DFT results

Q: What does DFT-r2SCAN give for orthorhombic VCr₂Fe₆ intermetallic [#71] (remark: doubtful)?
A: The average distance from Fe to its 8 nearest neighbors is 2.500 Å.